DFT results

* F-terminated m-HfO2(-111) (18.3 F nm⁻²), surface Hf atom (bonded to 7 O and F; 5.5 Å below the adsorbate-free surface's top heavy atom) beside intact adsorbed InMe3, adsorbed at an areal density of 0.76/nm²: PBEsol ΔSCF on r²SCAN+rVV10 geometries (remark: its lab check passed, but had no case like this; the surface is metastable, as it has a lower form; partly dissociated, with a bond stretched by over 18%; at best metastable, as a reacted form is lower; a bond of the surface opens; less sure for a transition metal in a compound) binding energy offset of the hafnium 4f7/2 photoemission peak from the substrate's own peak 0.03 eV